Computed values

Compound & Space group & System & Functional & Remark & Result \\
\hline
Co2ZrSi2 & I4/mmm & aluminum-on-cobalt substitution (Al_Co), 1 out of 10 & DFT-HSE06 & doubtful: it includes the strain energy of another functional's geometry & energy of substitution 1.06 eV \\
Cd3Hg2Se2Te3 & Cm & - & DFT-r2SCAN & doubtful: the gap is so narrow that the bands may be inverted & orientationally averaged effective hole mass (harmonic average) 0.159 m₀ \\
BaCu2Si & R-3m & - & vdW-DF-C09 & - & electronic density of states near the Fermi level (within about 0.4 eV) 0.444 states/eV per atom \\
yttrium tantalate (YTaO4) & I41md & (110) surface, 9.8 Å slab & DFT-PBEsol & - & γ_surf 0.91 J m⁻² \\